Calculated properties

According to r²SCAN, ZnCu2O4 (Fd-3m, no. 227) (600 K) has a wavenumber below which vibrational modes carry 50% of the heat current of 72 cm-1 and a wavenumber below which vibrational modes carry 90% of the heat current of 205 cm-1. At the r²SCAN+U level, trititanium pentaoxide (C2/m, no. 12) (600 K) shows a wavenumber below which vibrational modes carry 50% of the heat current of 95 cm-1 and a wavenumber below which vibrational modes carry 90% of the heat current of 352 cm-1.